Simulation summary

We ran PBEsol on Ga9Ag3Au10In2La6 in #3 (long dopant–dopant distance) and found that its minimum In–In separation is 6.214 Å. When In2Al19Ga3Sb24 in #143 (long dopant–dopant distance) is calculated with HSE06, the minimum In–In separation is 8.482 Å. When In2Al16Cu9Ag9 in #8 (intermediate defect pair) is calculated with r2SCAN, the minimum In–In separation is 4.237 Å. We ran HSE06 on AlGa5InSb7 in #8 (pair in the close arrangement) and found that its minimum In–In separation is 4.386 Å.